DFT results

We ran r2SCAN on the Mössbauer signal from 193Ir nuclei in orthorhombic In1 Ir1 Pd1 Zn1 (Pmmm) and found that its δ(Ir) relative to metallic Ir is -1.55 mm/s.

We ran r2SCAN on the 193Ir Mössbauer spectrum of SnIrO4 (Cmmm) and found that its δ(Ir) relative to metallic Ir is -1.02 mm/s.

When the Mössbauer signal from 193Ir nuclei in cubic Ga1 Ir1 Mg1 Pd1 (F$\bar{4}$3m) is calculated with r2SCAN, the δ(Ir) relative to metallic Ir is -0.55 mm/s and the Mössbauer quadrupole splitting of iridium is 0.00 mm/s.

We ran r2SCAN on the Mössbauer signal from 193Ir nuclei in tetragonal Ir1 Ru2 V5 (I4/mmm) and found that its δ(Ir) relative to metallic Ir is 2.06 mm/s.

We ran r2SCAN on the Mössbauer signal from 193Ir nuclei in orthorhombic Ir1 La6 Pd5 (Immm) and found that its δ(Ir) relative to metallic Ir is 2.55 mm/s.

When the Mössbauer signal from 193Ir nuclei in tetragonal Ir2 Nb5 Ta1 (P$\bar{4}$m2) is calculated with r2SCAN, the δ(Ir) relative to metallic Ir is 1.61 mm/s.

We ran r2SCAN on the Mössbauer signal from 193Ir nuclei in rhombohedral Ca1 Ir3 Sn7 (R$\bar{3}$c) and found that its δ(Ir) relative to metallic Ir is -0.78 mm/s.

When the Mössbauer signal from 193Ir nuclei in orthorhombic Ir2 Mg8 Sn1 (Immm) is calculated with r2SCAN, the δ(Ir) relative to metallic Ir is 0.59 mm/s.